Compound & Case & Functional & Remark & Result \\
\hline
Ir(111) (clean surface) & F atom (bonded to Mo; F-Mo 1.86 Å) of intact adsorbed MoF6, coverage 0.98 per nm² & r2SCAN ΔSCF on r2SCAN+rVV10 geometries & not checked against measurements; partly dissociated, with a bond stretched by over 18%; a charge-transfer final state, so the main line may lie higher & F 1s CLS vs. Mo-bonded F in gas-phase MoF$_6$ (WF of the adsorbate-free surface added) -4.77 eV; F 1s core-level shift minus its initial-state part, both relative to F bonded to Mo in gas-phase MoF$_6$ and with the adsorbate-free surface work function added -2.81 eV \\
Si(100)(2×1) with 0.5 ML OH and 0.5 ML H paired on each dimer, with OH confined to one side of the row & F atom (in C5H2F6O2; bonded to C; one of 6 alike) of reacted hexafluoroacetylacetone (enol) (inserted into a surface Si-Si bond), coverage 0.85 per nm² & r2SCAN ΔSCF on r2SCAN+rVV10 geometries & not checked against measurements; other products may be lower & shift in fluorine 1s binding energy from that of fluorine bonded to carbon in Hhfac vapor at 1.34 Å from the neighboring heavy atom -2.29 eV; initial-state part of the F 1s shift (relative to F bonded to C in gaseous Hhfac, 1.34 Å from its heavy neighbour) -0.85 eV; final-state (screening) part of the F 1s shift (relative to F bonded to C in gaseous Hhfac, 1.34 Å from its heavy neighbour) -1.44 eV \\
α-cristobalite SiO$_2$ (101) with silanol number α$_{OH}$ = 4.9 nm⁻² (single silanols) & F atom (in CF2; bonded to C; one of 2 alike) of reacted CF2 (turned into CHF2O (with OH from the slab, on Si)), coverage 0.61 per nm² & HSE06 ΔSCF on r2SCAN+rVV10 geometries & not checked against measurements; other products may be lower & F 1s binding energy shift relative to F bonded to C in gas-phase CF$_2$ -3.00 eV \\
clean α-Al$_2$O$_3$(0001) & F atom (bonded to C, and to Al of the surface) of intact adsorbed CHF3, coverage 0.73 per nm² & r2SCAN ΔSCF on r2SCAN+rVV10 geometries & not checked against measurements & F 1s binding energy shift relative to F bonded to C in gas-phase CHF$_3$ -0.42 eV; ΔBE_initial(F 1s) vs. F bonded to C in CHF$_3$(g) 1.30 eV; electronic relaxation part of the fluorine 1s XPS shift, referenced to F attached to C in CHF$_3$ vapour -1.72 eV \\
zincite (zinc oxide) & $\mathrm{Li_{Zn}}$–$\mathrm{F_{O}}$ complex, charge 0, atom: F with 3 Zn at 2.11 to 2.14 Å and 1 Li at 2.12 Å, part of the defect & HSE06 ΔSCF on r2SCAN geometries & such values missed their lab check, which had only other elements & F 1s core-level shift with respect to F_O in the +1 charge state -0.54 eV \\
Si$_3$N$_4$(0001) (β phase, NH$_2$: 6.0 nm⁻², NH: 6.0 nm⁻²) & F atom (bonded to Ti; accepting an H bond from N; one of 2 alike) of intact adsorbed TiF4, coverage 0.67 per nm² & HSE06 ΔSCF on r2SCAN+rVV10 geometries & not checked against measurements & F 1s binding energy shift relative to F bonded to Ti in gas-phase TiF$_4$ -3.60 eV \\
clean RuAl(110) & F atom (bonded to C; one of 2 alike) of intact adsorbed CF2, coverage 1.00 per nm² & r2SCAN ΔSCF on r2SCAN+rVV10 geometries & not checked against measurements; at best metastable, as a reacted form is lower & F 1s CLS vs. C-bonded F in gas-phase CF$_2$ (WF of the adsorbate-free surface added) -5.48 eV; initial-state term of ΔE$_B$(F 1s) relative to F attached to C in CF$_2$ gas, after adding the work function Φ of the adsorbate-free surface -1.58 eV; F 1s core-level shift minus its initial-state part, both relative to F bonded to C in gas-phase CF$_2$ and with the adsorbate-free surface work function added -3.90 eV \\
monoclinic HfO$_2$(-111) hydroxylated to 2.3 bridged and 2.3 terminal OH groups/nm² & F atom (in F4HMoO; bonded to Mo, and to Hf of the surface; one of 2 alike) of the adsorbed product of the step O-MoF5* + H2O → O-MoF4(OH)* + HF (earlier: MoF6 binds at O-H and loses F as HF), coverage 0.76 per nm² & PBEsol ΔSCF on r2SCAN+rVV10 geometries & not checked against measurements; the product may have lower forms & F 1s binding energy shift relative to F bonded to Mo in gas-phase MoF$_6$ -2.99 eV \\